DFT results

ωB97X-D3(BJ) gives gaseous ReOF3⁺ (doublet, cation of: trifluorooxorhenium) a zero-point energy of 0.279 eV, a lowest harmonic wavenumber of 110 cm-1 and a highest harmonic wavenumber of 1176 cm-1.

r2SCAN+rVV10 gives the reaction N-H* + HfCl4 → N-HfCl3* + HCl at a full inhibitor layer of acetylacetone (enol) (bound by Hacac + NH2* → C5H7O2* + NH3; 3.4 per nm²), less one molecule per cell, on a-Si₃N₄ with an areal density of 4.3 per nm² for NH₂ and 4.3 per nm² for NH (1.16 nm² supercell) (remark: not checked against measurements; from a constrained structure, not a true saddle; its edge-sharing tetrahedra may be unusually reactive; one patch of a glass that a learned potential made; the slab has a lower form) a transition-state energy (relative to the separated reactants) of -0.27 eV, an activation barrier (from the adsorbed state) of 1.29 eV and a shift of the transition-state energy by the inhibitor (inhibited less uninhibited surface, each at its best site) of 1.02 eV.

RPBE-D3//r2SCAN+rVV10 predicts that BF3 adsorbed on AlN(0001), with NH2 on three in four of the top Al atoms and NH3 on the rest (coverage 1.00 per nm², intact) (remark: not checked against measurements; the slab has an unscreened polarization field) has an adsorption energy (negative if bound) of -0.95 eV.

RPBE//r2SCAN+rVV10 predicts that the etch step (*CH2)(*O)2SiF + HF(g) + NH3(g) → (*CH2)(*O)SiF2 + *OH + NH3(g) (HF breaking the Si-O back bond, with NH3 as the proton's relay; CH2 in place of one of the site's O neighbours) on α-cristobalite SiO2(101) with 4.9 single silanols per nm² (1.63 nm² cell) (remark: r2SCAN+rVV10 missed its lab check on barriers; a lower adsorbed state, with the proton already passed, may exist) has an activation barrier (from the adsorbed state) of 1.46 eV.

ωB97M(2)//PBE0-D3(BJ) predicts that the gas-phase reaction BCl2(NHEt) → BHCl2 + HN=CHMe (remark: not checked against measurements) has a reaction enthalpy at 298 K of 224.3 kJ/mol.

r2SCAN gives an O atom (bonded to 3 In; to 3 In and 1 Zn without the defect; 2.99 Å from the defect) at an O vacancy (charge 0; the missing O was bonded to 2 In and 1 Zn; nearest metals Zn at 1.7 Å, In at 1.7 Å, In at 2.1 Å, In at 3.2 Å and In at 3.4 Å) in amorphous In-Zn oxide (In:Zn = 1:1) (remark: such values missed their lab check; a learned potential made the glass) a quadrupole coupling C_Q of ¹⁷O of 4.79 MHz and a field-gradient asymmetry η of 0.53.

r2SCAN ΔSCF on HSE06 geometries gives an O atom (bonded to 3 Hf at 2.05 to 2.19 Å; 5.0 Å from the defect's centre; 4.3 Å into the amorphous HfO2 from the interface) at an O vacancy (charge +2; 1.7 Å into the amorphous HfO2 from the interface) in a stack of amorphous HfO₂/amorphous Al₂O₃ heterostructure (remark: atoms' shifts narrowly missed their lab check; one small model of the interface; includes a wider rearrangement of the stack) a core-level O 1s binding-energy shift (relative to the same atom without the defect) of 1.29 eV.

PBEsol + Landauer transport predicts that H at the asymmetric 52.2° grain boundary (3 -4 0)/(2 -11 10) (Σ75) in bcc Mo (lowest arrangement found, 1.34 solute atoms per nm²) (remark: the same calculation in r2SCAN missed its lab check on pure metals' clean boundaries) has a specific resistance added to the clean boundary's of 0.012 fΩ m², a specific resistance of 0.918 fΩ m², a mean electron reflection probability (incident from the (3 -4 0) grain) of 53.1 %, a mean electron reflection probability (incident from the (2 -11 10) grain) of 52.4 % and a Landauer conductance per area of 0.5745 ×10¹⁵ S/m².